Computed values

1. VWIrRh5 (Amm2): rev-vdW-DF2 (remark: doubtful: it includes the strain energy of another functional's geometry) alloy formation enthalpy from the Amm2 parent compounds W2IrRh5 and V2IrRh5 -3.447 meV atom⁻¹